Computed values

- amorphous indium gallium zinc oxide with an atomic ratio of In:Ga:Zn = 10:1:1, O atom (bonded to 4 In; 3.26 Å from the defect) at an O vacancy (charge +2; the missing O was bonded to 2 In, 1 Ga and 1 Zn; nearest metals Zn at 1.9 Å, In at 2.3 Å, In at 2.5 Å, Ga at 2.5 Å and Ga at 3.6 Å): r2SCAN (remark: not checked against measurements; a learned potential made the glass; without the cell's charged background, about 0.2 eV higher per unit of positive charge; with the core hole its sign may differ) initial-state O 1s binding-energy shift (relative to its element's mean in the defect-free film) 0.68 eV, initial-state O 1s binding-energy shift (relative to the same atom without the defect) 0.24 eV
- InGaZnO4 in a low-density amorphous state at 5.24 g/cm³, O atom (bonded to 1 In and 2 Ga; 3.16 Å from the defect) at an O vacancy (charge +2; the missing O was bonded to 2 Ga and 1 Zn; nearest metals Ga at 2.2 Å, Zn at 2.3 Å, Ga at 2.6 Å, Zn at 3.0 Å and Ga at 3.3 Å): r2SCAN (remark: not checked against measurements; a learned potential made the glass; the structure isn't a minimum in HSE06; includes a lasting rearrangement of the glass; without the cell's charged background, about 0.2 eV higher per unit of positive charge; with the core hole its sign may differ) initial-state O 1s binding-energy shift (relative to its element's mean in the defect-free film) 0.41 eV, initial-state O 1s binding-energy shift (relative to the same atom without the defect) -0.31 eV
- amorphous indium gallium zinc oxide with an atomic ratio of In:Ga:Zn = 2:2:1, O atom (bonded to 1 Ga and 3 Zn; 2.32 Å from the defect) at interstitial H (charge -1; as a hydroxyl; nearest metals Zn at 2.2 Å, In at 2.5 Å, In at 2.6 Å, Ga at 2.7 Å and Zn at 2.7 Å): r2SCAN (remark: not checked against measurements; a learned potential made the glass; metals trap two of the electrons, and in HSE06 such forms are almost never as stable as charge +1; includes a lasting rearrangement of the glass; without the cell's charged background, about 0.2 eV higher per unit of positive charge; with the core hole its sign may differ) initial-state O 1s binding-energy shift (relative to its element's mean in the defect-free film) 0.60 eV, initial-state O 1s binding-energy shift (relative to the same atom without the defect) 0.23 eV
- In-Ga-O in the amorphous phase (In:Ga at. ratio 2:1), O atom (bonded to 2 In and 1 Ga; 2.90 Å from the defect) at an O vacancy holding one H (charge +1; as H on metal; the missing O was bonded to 2 In and 1 Ga; nearest metals In at 1.9 Å, In at 2.1 Å, Ga at 2.6 Å, Ga at 3.1 Å and Ga at 3.3 Å): r2SCAN (remark: not checked against measurements; a learned potential made the glass; without the cell's charged background, about 0.2 eV higher per unit of positive charge; with the core hole its sign may differ) initial-state O 1s binding-energy shift (relative to its element's mean in the defect-free film) -0.36 eV, initial-state O 1s binding-energy shift (relative to the same atom without the defect) 0.00 eV